Computed values

Task: estimate the transition-state theory on r2SCAN+rVV10 result for the reaction C4H7O2* + H2 → nPrCOOH + H* at a full inhibitor layer of butanoic acid (bound by nPrCOOH → C4H7O2* + ½ H2; 5.6 per nm²) on pristine (100) surface of TiN (cell footprint 1.78 nm², gas pressure set to 10 Pa) (remark: this method missed its lab check on layers' densities and losses; other bonds change too).
Answer: Arrhenius activation energy of the surface reaction starting from the adsorbed state at 250 °C 2.58 eV, log10 of the frequency factor for reaction of the adsorbed molecule in s⁻¹ at 250 °C 10.0, log10 of the surface reaction rate constant relative to the adsorbed state, k in s⁻¹, T = 250 °C -14.9, log10 of the reverse rate constant in s⁻¹ at 250 °C 3.7, Ea,des of the gaseous product at 250 °C (Arrhenius) 1.42 eV and log10 of the prefactor of desorption of the gaseous product in s⁻¹ at 250 °C 19.4

Task: estimate the transition-state theory on r2SCAN+rVV10 result for Mo(CO)6 adsorbed on a full inhibitor layer of HCOOH (bound by HCOOH → CHO2* + ½ H2; 7.2 per nm²), less one molecule per cell, on clean Mo(110) surface (surface cell area 1.54 nm²) (remark: not checked against measurements; with estimated vibrations).
Answer: log10 A (s⁻¹), molecular desorption, 250 °C 20.5, 150 °C rate constant for desorption as the intact molecule, as log10(k/s⁻¹) 8.3, 250 °C rate constant for desorption as the intact molecule, as log10(k/s⁻¹) 10.7 and 350 °C rate constant for desorption as the intact molecule, as log10(k/s⁻¹) 12.3

Task: estimate the HSE06-D3(BJ)//r2SCAN+rVV10 result for WOCl4 adsorbed on a full inhibitor layer of aniline (bound by aniline + OH* → C6H6N* + H2O; 4.5 per nm²), less one molecule per cell, on a-Al2O3 (7.2 OH/nm²) (surface cell area 1.11 nm²) (remark: not checked against measurements; its electronic state is in doubt; one patch of a glass that a learned potential made; the slab has a lower form).
Answer: molecular ΔE_ads (negative for binding) -0.75 eV

Q: What does transition-state theory on rev-vdW-DF2//r2SCAN+rVV10 give for the reaction C6H6N* + H2O → aniline + OH* at a full inhibitor layer of aniline (bound by aniline → C6H6N* + H*; 4.5 per nm²) on clean (001) surface of C54-TiSi2 (cell footprint 1.57 nm², gas pressure set to 10 Pa) (remark: r2SCAN+rVV10 missed its lab check on layers' densities and losses; a higher saddle may lie on the way; a lower path may exist; the saddle may be that of another motion; the slab has a lower form)?
A: The Arrhenius activation energy of the surface reaction starting from the adsorbed state at 250 °C is 0.80 eV, the log10 of the surface reaction rate constant relative to the adsorbed state, k in s⁻¹, T = 250 °C is 4.9, the log10 of the reverse rate constant in s⁻¹ at 250 °C is 5.9 and the lg of the reactive collision probability at the surface at 250 °C is -6.1.

Q: What does transition-state theory on ωB97M-V//r2SCAN+rVV10 give for the reaction O-H* + Cu(dmap)2 → O-Cu(dmap)* + Hdmap (Cu(dmap)2 = bis(1-dimethylamino-2-propoxo)copper) on methylated amorphous SiO2 (a model of SiOCH), with 2.8 Si-CH3 and 1.4 OH per nm² (1.45 nm² cell, gas at 10 Pa) (remark: r2SCAN+rVV10 missed its lab check on sticking probabilities; one patch of a glass that a learned potential made; the slab may have a lower form)?
A: The Arrhenius activation energy of the surface reaction starting from the adsorbed state at 250 °C is 0.36 eV, the log10 of the surface reaction rate constant relative to the adsorbed state, k in s⁻¹, T = 250 °C is 9.3, the log10 of the reverse rate constant in s⁻¹ at 250 °C is 11.2 and the lg of the reactive collision probability at the surface at 250 °C is -0.1.

Task: estimate the optB88-vdW//r2SCAN+rVV10 result for the reaction AlHMe2 → AlHMe* + Me* (AlHMe2 = hydridodimethylaluminium) at a full inhibitor layer of aniline (bound by aniline → C6H6N* + ½ H2; 5.4 per nm²) on clean Cu(111) surface (surface cell area 1.48 nm²) (remark: not checked against measurements; includes a rearrangement of the surface; other bonds change too; the inhibitors move aside, over an unknown barrier).
Answer: E(adsorbed products) − E(separated reactants) -0.43 eV

Task: estimate the optB88-vdW//r2SCAN+rVV10 result for the reaction C4H9S* → C4H8 + S* + H* at a full inhibitor layer of butanethiol (bound by BuSH → C4H9S* + ½ H2; 5.3 per nm²) on W(110) surface covered by half a monolayer of oxygen on triply coordinated sites in a (2×1) pattern (surface cell area 1.70 nm²) (remark: r2SCAN+rVV10 missed its lab check on layers' densities and losses; a higher saddle may lie on the way).
Answer: activation energy Ea 1.78 eV

Q: What does HSE06-D3(BJ)//r2SCAN+rVV10 give for the reaction C8H11O3Si* + H* → C8H12O3Si at a full inhibitor layer of trimethoxy(phenyl)silane (bound by SiPh(OMe)3 + H* → SiC8H11O2* + CH4O; 2.5 per nm²) on a-HfO2 (6.7 OH/nm²) (surface cell area 1.19 nm²) (remark: r2SCAN+rVV10 missed its lab check on layers' densities and losses; one patch of a glass that a learned potential made)?
A: The ΔE_rxn to the adsorbed products is 0.75 eV, the energy of reaction to the separated products is 2.23 eV and the ΔE_des (gaseous product) is 1.48 eV.

Q: What does transition-state theory on HSE06-D3(BJ)//r2SCAN+rVV10 give for the reaction [C9H21NO3Si]H* + HfCl4 → [C9H21NO3Si]HfCl3* + HCl at a full inhibitor layer of (3-aminopropyl)triethoxysilane (bound by APTES → SiC9H22NO3* + H*; 1.7 per nm²), less one molecule per cell, on amorphous Si3N4, surface groups: 4.3 NH2/nm² + 4.3 NH/nm² (cell footprint 1.16 nm², gas pressure set to 10 Pa) (remark: not checked against measurements; its edge-sharing tetrahedra may be unusually reactive; no saddle was found; one patch of a glass that a learned potential made; the products lie above the transition state; the slab has a lower form; with estimated vibrations)?
A: The base-10 logarithm of the per-site net rate in s⁻¹ at 150 °C, assuming no competing reactions is -9.3, the base-10 logarithm of the per-site net rate in s⁻¹ at 250 °C, assuming no competing reactions is -4.4 and the base-10 logarithm of the per-site net rate in s⁻¹ at 350 °C, assuming no competing reactions is -1.0.

Q: What does rev-vdW-DF2//r2SCAN+rVV10 give for the reaction MeSO3H → O3SMe* + H* (by O-H scission; MeSO3H = methanesulfonic acid) on clean Ru(0001) surface (surface cell area 1.01 nm²) (remark: not checked against measurements)?
A: The E(adsorbed products) − E(separated reactants) is -2.37 eV.

Task: estimate the transition-state theory on r2SCAN+rVV10 result for the reaction Ru(tmm)(CO)3 → C7H5O3Ru* + H* (by C-H scission, and then H2O leaves to the gas; Ru(tmm)(CO)3 = tricarbonyl(trimethylenemethane)ruthenium) at a full inhibitor layer of (dimethylamino)trimethylsilane (bound by SiMe3(NMe2) + H* → SiC3H9* + C2H7N; 2.8 per nm²), less one molecule per cell, on wurtzite-type CoO(0001) surface with a bridging OH coverage of 5.7 nm⁻² (model of the native oxide of Co) (cell footprint 1.40 nm², gas pressure set to 10 Pa) (remark: not checked against measurements; with estimated vibrations).
Answer: Arrhenius activation energy of the surface reaction starting from the adsorbed state at 250 °C 1.14 eV, log10 of the frequency factor for reaction of the adsorbed molecule in s⁻¹ at 250 °C 12.3, log10 of the surface reaction rate constant relative to the adsorbed state, k in s⁻¹, T = 250 °C 1.3, log10 of the reverse rate constant in s⁻¹ at 250 °C 8.3, Ea,des of the gaseous product at 250 °C (Arrhenius) 0.90 eV and log10 of the prefactor of desorption of the gaseous product in s⁻¹ at 250 °C 16.8

Q: What does optB88-vdW//r2SCAN+rVV10 give for the reaction O-H* + MoO2Cl2 → O-MoO2Cl* + HCl at a full inhibitor layer of bis(dimethylamino)dimethylsilane (bound by SiMe2(NMe2)2 + H* → SiC4H12N* + C2H7N; 2.0 per nm²) on model native oxide of Mo: a-MoO3, 4.1 OH nm⁻² (surface cell area 1.46 nm²) (remark: not checked against measurements; from a constrained structure, not a true saddle; one patch of a glass that a learned potential made)?
A: The energy of the transition state with respect to the separated reactants is -0.07 eV, the Ea from the adsorbed state is 0.68 eV and the shift of the transition-state energy by the inhibitor, inhibited less uninhibited surface, each at its best site is -0.07 eV.